DFT results

PdCoPt₃Ni₃ (P-4m2) | revPBE | volume 14 Å³/atom
Ba₂SrTi₃O₉ (P3m1), under biaxial strain of -0.75% in the (001) plane | MACE-MPA-0 (machine-learned potential) | volume 13 Å³/atom